DFT results

Cd<sub>3</sub>Hg<sub>2</sub>STe<sub>4</sub>(11-20) (R3m), slab thickness = 6.8 Å | HSE06 | calculated band gap: 1.92 eV
Sc<sub>2</sub>Rh<sub>5</sub>P<sub>2</sub> (P4/mmm), neutral phosphorus vacancy (VP), 36-atom host supercell | r2SCAN | density of states within about 0.4 eV of the Fermi level: 0.559 states/eV per atom
eta2-AlCu (C2/m), Pd substituting for Al (next to 5 Al and 6 Cu), 1 in 15 | PBEsol | density of states within about 0.4 eV of the Fermi level: 0.230 states/eV per atom
InAl<sub>3</sub>N<sub>4</sub> (Pm), neutral nitrogen vacancy (VN) (site 3 of 8), 32-atom host supercell | HSE06 | calculated widest gap near the Fermi level: 2.334 eV | calculated gap between filled and empty levels: 0.503 eV | net spin moment of the cell: 1 μB | largest spin moment on one atom: 0.084 μB
Sc<sub>4</sub>FeRh<sub>3</sub>(100) (I4/mmm), slab thickness = 8.9 Å | PBEsol | calculated band gap: 0.00 eV
Ti5PtZn2 (C2/m), In substituting for Zn, 1 in 8 | PBEsol | density of states within about 0.4 eV of the Fermi level: 1.183 states/eV per atom
Au<sub>2</sub>N<sub>4</sub>TeSe (P1) | r2SCAN+D3(BJ) (remark: doubtful) | hole mass (harmonic mean over directions): 1.609 m_e
HfZrAu2 (P4mm), neutral O interstitial, 32-atom cell | WC | density of states within about 0.4 eV of the Fermi level: 0.490 states/eV per atom
ZrTiPt<sub>2</sub>Si<sub>2</sub> (R3m), neutral platinum vacancy (VPt) (next to 4 Si, 3 Ti and 1 Zr), 24-atom supercell, referenced to the pure elements | LDA | formation energy: 3.57 eV
Au<sub>4</sub>Ag<sub>2</sub>Sn<sub>3</sub> (C2/m) | HSE06 | formation energy: -0.05 eV/atom
Ti<sub>2</sub>HfCN<sub>2</sub> (P-3m1), zirconium on the hafnium site (ZrHf), 12.5% Zr doping | r2SCAN+SOC | density of states within about 0.4 eV of the Fermi level: 0.329 states/eV per atom
Ga<sub>2</sub>GeO<sub>5</sub> (Pnnm), tin on the gallium site (SnGa) (6-fold site), substitution level 1/8 | GAM | substitution energy: 1.86 eV
W<sub>2</sub>Se<sub>3</sub>Te (P2/m), 2D form, 1 layer thick | r2SCAN+D3(BJ) | formation energy: -0.38 eV/atom
Y<sub>5</sub>Al<sub>3</sub>C<sub>4</sub> (P4/mbm), silicon on the carbon site (SiC) (next to 1 Al), substitution level 1/16 | PBEsol | density of states within about 0.4 eV of the Fermi level: 0.361 states/eV per atom
NiB (Pnma) | PBEsol | density of states within about 0.4 eV of the Fermi level: 0.422 states/eV per atom | shear modulus (Hill average): 120.7 GPa | Young's modulus (Hill average): 316.9 GPa | Poisson's ratio (Hill average): 0.312 | longitudinal speed of sound in a polycrystal: 7.767 km/s | transverse speed of sound in a polycrystal: 4.056 km/s
ScZnGaAl (Pmmm) | PBEsol | density of states within about 0.4 eV of the Fermi level: 0.318 states/eV per atom
La<sub>6</sub>NiSn<sub>2</sub> (Fm-3m) | PBEsol | formation energy: -0.46 eV/atom
CuZnP<sub>2</sub>O<sub>7</sub> (C2), fluorine on the oxygen site (FO) (site 1 of 4), substitution level 1/28 | r2SCAN | lattice constant a: 6.691 Å | lattice constant b: 8.260 Å | lattice constant c: 4.559 Å | mean distance from the doped site to its 2 nearest neighbours: 1.796 Å | change in volume per atom: 1.190 %
Ba<sub>3</sub>Mg<sub>4</sub>Zn<sub>4</sub> (I-42m), strontium on the barium site (SrBa), substitution level 1/9 | r2SCAN+SOC (remark: doubtful: it includes the strain energy of another functional's geometry) | substitution energy: 0.04 eV
LaBiO<sub>2</sub>Se(110) (P2<sub>1</sub>/m), slab thickness = 10.3 Å | PBEsol | ionization potential: 5.15 eV
KHS (R3m), (11-20) surface, 9.8 Å film | HISS | calculated smallest direct gap: 4.547 eV
Zr<sub>2</sub>Pd<sub>9</sub>Cu (P4/mmm), neutral palladium vacancy (VPd) (site 4 of 4), 24-atom supercell, referenced to the pure elements | PET-OMAD-S (machine-learned potential) | formation energy: 1.80 eV
BaCaAu<sub>2</sub>Bi<sub>2</sub> (C2/m) | r2SCAN | volume: 29.8 Å³/atom
Zr<sub>2</sub>VCN<sub>2</sub> (P3m1), neutral nitrogen vacancy (Vac<sub>N</sub>) (next to 6 Zr), 24-atom host supercell | vdW-DF-cx | density of states within about 0.4 eV of the Fermi level: 0.462 states/eV per atom | spin polarisation near the Fermi level: 0.88 % | net spin moment of the cell: 0.234 μB | largest spin moment on one atom: 0.517 μB